RPBE//rev-vdW-DF2 predicts that the reaction W((CH3)3CN)2(N(CH3)2)2* → W(CH3C(CH2)(CH3)N)((CH3)3CN)(N(CH3)2)2* + H* on Si-terminated tetragonal WSi2(112) (remark: this method puts whole depositions too far uphill) has a ΔE_rxn (species adsorbed separately) of -0.14 eV.
hybrid DFT (HSE06) gives a boron interstitial (B(i)) in monoclinic GaAl7N8 (#8) (atomically ordered alloy) (remark: a lower state may be missing; the host's gap may be too narrow; this method missed its lab check) an acceptor ionization energy (0/−) of 3.93 eV and a (0/−) charge transition level below the CBM of 1.30 eV.
LC-ωPBE-D3(BJ)/SMD//B3LYP-D4 predicts that Si-Si bond cleavage in Si(SiH3)2(OH)-SiH3 (a cluster model of silicon) by F⁻ in aqueous solution (1 M etchant, 4 more waters treated explicitly, associative channel) (remark: this method missed its lab check) has a Gibbs free energy of the reactant complex relative to the separated reactants at 25 °C of 20.4 kJ mol⁻¹, a G(TS1) − G(separated reactants) for Si–F formation at 25 °C of 55.9 kJ mol⁻¹, a Gibbs free energy change for forming the intermediate adduct from the separated reactants at 25 °C of 25.8 kJ mol⁻¹, a ΔG(separated reactants → TS2) at 25 °C (H transfer with Si–Si bond breaking) of 88.1 kJ mol⁻¹ and a product-complex free energy at 25 °C, referenced to the free reactants of -46.0 kJ mol⁻¹.
harmonic transition-state theory on optB88-vdW//rev-vdW-DF2 gives the reaction Ru(acac)* → Ru(CH3C(O)CHC(CH2)O)* + H* on Ru(10-15) (acac: acetylacetonate) (remark: the same calculation in rev-vdW-DF2 missed its lab check on barriers) a log10 of the forward rate constant in s⁻¹ at 200 °C of 8.6, a log10 of the forward rate constant in s⁻¹ at 300 °C of 9.2, a log10 of the forward rate constant in s⁻¹ at 400 °C of 9.7 and a log10 of the reverse rate coefficient in s⁻¹ per surface site at 300 °C, for unit coverages of the reacting species of 3.3.
ωB97M-V//ωB97X-D3(BJ) gives the dissociation of an isolated TaF(NH2) molecule into Ta(NH2) and F⁻ upon capture of a free electron (remark: not checked against measurements; a ground state's spin is unsure) a thermochemical threshold at 0 K of 3.21 eV.
B2GP-PLYP-D3(BJ)//ωB97X-D3(BJ) gives the gas-phase dissociative electron attachment e⁻ + C2H3F → CH2=CF⁻ + H (parent molecule: fluoroethylene) (remark: not checked against measurements) a thermochemical threshold at 0 K of 3.27 eV.
optB88-vdW//rev-vdW-DF2 predicts that CH3CH adsorbed on Si-terminated C54-TiSi2(111) (remark: the same calculation in rev-vdW-DF2 missed its lab check) has a formation energy w.r.t. CH4(g) + H2(g) of 1.49 eV.
DFT (r2SCAN) gives an N dangling bond (backed by two Si and one Ga) near the interface of Si3N4 on the polar faces of Al0.25Ga0.75N (1.1 Å into the amorphous Si3N4 from interface 1, the metal face, (0001), of Al0.25Ga0.75N against Si3N4, total charge 0, reaction: N• + H2 → N-H + H) (remark: one path at one site in one model; the released atom ends up bonded, not free; not checked against measurements) a total-energy change from initial to final state of -1.70 eV.
BEEF-vdW on rescaled rev-vdW-DF2 geometries gives O diffusion toward the bulk at the Al-terminated Al3Ti(110) surface (most weakly bound atom of a 10.0 atoms/nm² O adlayer (7 per cell), the rest remaining adsorbed, from its most stable subsurface site within 2.15 Å of the surface to its most stable site at a depth of 2.15–5 Å) (remark: not checked against measurements; the layer reconstructs the surface, and other reconstructions may be lower; metastable, as a structure with another adatom moved lies lower) an effective barrier for the overall process, ZPE not included of 1.53 eV.
HSE06 ΔSCF predicts that a Si atom (bonded to 3 O at 1.61 to 1.64 Å and 1 C at 1.90 Å; 2.4 Å from the defect's centre; 1.2 Å into the amorphous SiO2 from the interface at the C face (000-1) of 4H-SiC) at interstitial C (charge -1; spin moment 1 μB; 1.8 Å into the amorphous SiO2 from the interface at the C face (000-1) of 4H-SiC) in a stack of SiO2 on the {0001} faces of 4H-SiC (remark: atoms' shifts narrowly missed their lab check; one small model of the interface; the mean of any spin-split line; the frozen core made Si's shifts 12% too large in test molecules) has a defect-induced shift in the Si 2p binding energy of the same atom of -1.17 eV.
DFT (r2SCAN) gives an O atom (bonded to 2 In and 1 Ga; 3.18 Å from the defect) at interstitial H (charge +1; as a hydroxyl; nearest metals Ga at 2.4 Å, Ga at 2.5 Å, In at 2.7 Å, Ga at 2.8 Å and In at 3.5 Å) in low-density amorphous structure of InGaZnO4 at 5.53 grams per cubic centimetre (remark: such values missed their lab check; a learned potential made the glass) a ¹⁷O QCC (C_Q) of 4.36 MHz and an asymmetry parameter of the nuclear quadrupole interaction of 0.52.
hybrid DFT (HSE06) gives the N_O defect in a-In-Ga-Zn-O with a cation ratio of In:Ga:Zn = 5:1:3 (Fermi level at the conduction band edge, reference states ½N2 and ½O2, oxygen site with original nearest neighbors Zn (2.06 Å) and In (2.09, 2.12, 2.46 Å)) (remark: a learned potential made the glass; not checked against measurements, and a related check on crystals missed; one site in one model) a formation energy of the defect in the +1 charge state of 5.30 eV and a formation energy of the defect in the -1 charge state of 4.22 eV.
optB86b-vdW gives a 5-layer stack of BN in Ab Bc Ca Bc Cb stacking (stacking listed bottom to top, anions in uppercase) (remark: not checked against measurements) a vertical distance between the adjacent surface atomic planes of layers 1 and 2, counted from the bottom of 3.258 Å, a vertical distance between the adjacent surface atomic planes of layers 2 and 3, counted from the bottom of 3.249 Å, a vertical distance between the adjacent surface atomic planes of layers 3 and 4, counted from the bottom of 3.247 Å and a vertical distance between the adjacent surface atomic planes of layers 4 and 5, counted from the bottom of 3.271 Å.
DFT (LDA) predicts that TiO2 in the rutile structure ((110) film clamped to the lattice of IrO2, space group Cmm2, the ideal rutile cell's axes a ≤ b) (remark: not checked against measurements; the cell is polar, so this may be a frozen ferroelectric's response; undoped rutile TiO2 comes out much too soft) has an ionic polarization P_ion (nominal charges) of 42.4 μC/cm².
DFT (r2SCAN) gives polar orthorhombic (Pca21) HfO2 with Gd on 3.12% of the cation sites and Ta on 3.12% of the cation sites (stress-free, one quasi-random Hf30GdTaO64 cell) a mean strain-clamped static permittivity, electronic plus ionic of 22.1, a low-frequency dielectric constant along [100], the long axis, at constant strain of 19.6, a static relative permittivity εr along the b axis at constant strain of 24.3 and a static dielectric constant parallel to the polarization axis c at constant strain of 22.5.
B3LYP-D4/C-PCM predicts that the intermediate in the aqueous cleavage of the Si-F bond of SiH2(SiH3)-F (a cluster model of silicon after a halogen's etch) by water (helped by HF) (3 further explicit waters, etchant at 1 mol/L, associative path; at this point: adduct) has an interatomic distance r(Si-F) for the bond to the departing group of 1.709 Å, a Si–O bond distance (new bond) of 2.270 Å and an entering group–reaction centre–leaving group bond angle of 175 °.